First-principles data

At the DFT (PBEsol) level, v$_\text{Se}^{×}$ in La$_{2}$Ta$_{2}$O$_{5}$Se$_{2}$ (I4/mmm) (33 atoms/cell) shows a near-Fermi-level density of states (DOS, window half-width ≈ 0.4 eV) of 0.336 states/eV per atom.